Computed values

crystal	symmetry	method	result
Ca6TeSe5	C2/m, monoclinic	r2SCAN+rVV10	conduction-band density-of-states effective mass 1.0 m₀; effective density of states at the conduction band edge at 300 K 2.5e+19 per cm³; energy offset of the second conduction band from the first 0.61 eV; m_h* 0.73 m₀; m_dh* 0.97 m₀; hole effective density of states (Nv) at 300 K 2.4e+19 per cm³
Au14GeSb	Amm2, orthorhombic	r2SCAN	Sb 5s electron count per atom (filled states) 1.8; occupied Sb 5s band centre relative to E_F -9.45 eV; Sb 5p electron count per atom (filled states) 3.4; occupied Sb 5p band centre relative to E_F -4.52 eV
Sr-Ga-Sn compound Sr4GaSn	C2/c, monoclinic	r2SCAN	Ga 4s electron count per atom (filled states) 1.7; occupied Ga 4s band centre relative to E_F -5.58 eV; Ga 4p electron count per atom (filled states) 3.4; occupied Ga 4p band centre relative to E_F -0.86 eV; Sn 5s electron count per atom (filled states) 1.7; occupied Sn 5s band centre relative to E_F -6.88 eV
KClF	I4/mmm, tetragonal	r2SCAN	in-plane (ab) electron effective mass 4.5 m₀; electron effective mass along c 1.0 m₀
Ca4S3Cl2	C2/m, monoclinic	r2SCAN+rVV10 shifted to the HSE06 gap	refractive index at 589 nm at 55° to the c axis 1.95; refractive index at 589 nm in a direction 24° from the a axis 2.00; refractive index n_b at 589 nm 2.01
Ti-Au-Al compound Ti2AuAl3	P63/mmc, hexagonal	r2SCAN	ρ × λ (worst axis) 29.3 ×10⁻¹⁶ Ω m²; current spin polarization -32 %
La5Sn2OSe	P4/mmm, tetragonal	r2SCAN+rVV10	net spin moment 0.1 μ_B/atom
CsCaCuH4 (cesium calcium copper hydride)	P21/m, monoclinic	r2SCAN	m_e* (25° from a*) 0.70 m₀; electron effective mass along the b axis 0.79 m₀; electron mass 5° off the [10−1] direction 1.7 m₀